DFT results

Within BEEF-vdW + harmonic transition-state theory on rescaled rev-vdW-DF2 geometries and vibrations, inward transport of boron atoms at the (110)-oriented niobium surface (1.6 B atoms/nm², from its most stable site up to 2.15 Å deep to that 2.15 to 4.3 Å deep) (remark: not checked against measurements) is found to have a log10 of the rate constant in s⁻¹ (200 °C) of -1.3, a log10 of the rate constant in s⁻¹ (300 °C) of 1.2 and a log10 of the rate constant in s⁻¹ (400 °C) of 3.0. The reaction Ta-O + CH3OH → Ta-OCH3 + H-O of one molecule with one Ta-O bond in amorphous phase of Ta2O5 (at one 1.84 Å bond picked as typical, with the attacked Ta bonded to 6 O, and the leaving O to 2 Ta at an angle of 145° to the bond) was studied in transition-state theory on r2SCAN+rVV10 (remark: not checked against measurements; a learned potential made the glass; other bonds change too; the search is unsure in glasses with a metal; includes the molecule's move from another atom, where it may react more easily; rough, as the saddle's unstable mode wasn't resolved; the attacked bond doesn't fully break; a higher saddle may lie on the way; the search may have missed a lower form; no tunnelling or back reaction), where its log10 of the rate constant in s⁻¹ (once the molecule is beside the bond, 400 °C) equals 2.3 and its log10 of the rate constant in s⁻¹ (once the molecule is beside the bond, 900 °C) equals 6.6.